r2SCAN gives trigonal Na₂ThF₆ [P321] a net magnetization of 0.00 μB/atom.
r2SCAN predicts that monoclinic FeSbF₈ [C2/m] has an atomic volume of 13.5 Å3/atom.